LiMnP3O9 [P212121] was studied in r2SCAN+U and HSE06, where its ε_inf equals 2.60, its ionic permittivity equals 4.30, its refractive index equals 1.61, its double refraction equals 0.011, its sub-bandgap reflectance equals 0.055 and its αe equals 13.4 Å³ per formula unit.
Within r²SCAN, Sr3Y(BO3)3 [R-3] is found to have an ε_inf of 3.03, an ionic permittivity of 8.21, a refractive index of 1.74, a double refraction of 0.028, a sub-bandgap reflectance of 0.073 and an αe of 20.0 Å³ per formula unit.